According to r²SCAN, triclinic Bi6 O18 Ti3 W1 (P1, No. 1) has a shear modulus μ of 51 GPa and a modulus of elasticity in tension of 125 GPa.
According to r2SCAN+rVV10, Sc3Hf4N8 (C2/m) has a shear modulus μ of 172 GPa and a modulus of elasticity in tension of 410 GPa.
According to r2SCAN+rVV10, tetragonal Cd1 Mg1 S2 (I-42d, No. 122) has a shear modulus μ of 18 GPa and a modulus of elasticity in tension of 50 GPa.
At the r²SCAN level, monoclinic Cu1 La1 Ni3 Zn1 (P2/m, No. 10) shows a shear modulus μ of 53 GPa and a modulus of elasticity in tension of 138 GPa.
At the r²SCAN level, tetragonal O10 Sn3 Ti2 (P42/mnm, No. 136) shows a shear modulus μ of 104 GPa and a modulus of elasticity in tension of 270 GPa.
At the r2SCAN+rVV10 level, cubic Li1 Mg1 Pd1 Sb1 (F-43m, No. 216) shows a shear modulus μ of 25 GPa and a modulus of elasticity in tension of 68 GPa.
According to r²SCAN, orthorhombic Ba1 Ge1 Na1 (Cmcm, No. 63) has a shear modulus μ of 13 GPa and a modulus of elasticity in tension of 31 GPa.
According to r²SCAN, tetragonal Fe1 Ga2 Mn1 (I4/mmm, No. 139) has a shear modulus μ of 56 GPa and a modulus of elasticity in tension of 145 GPa.
At the r²SCAN level, tetragonal Ni1 Pt15 Si8 (I-4m2, No. 119) shows a shear modulus μ of 71 GPa and a modulus of elasticity in tension of 193 GPa.
According to r²SCAN, rhombohedral Al4 Co5 Fe1 (R-3m, No. 166) has a shear modulus μ of 94 GPa and a modulus of elasticity in tension of 241 GPa.
According to r2SCAN+rVV10, monoclinic HgC3NH10I3 (P21/c, No. 14) has a shear modulus μ of 3 GPa and a modulus of elasticity in tension of 9 GPa.
According to r²SCAN, CaZn10Al2 (Fmmm) has a shear modulus μ of 54 GPa and a modulus of elasticity in tension of 133 GPa.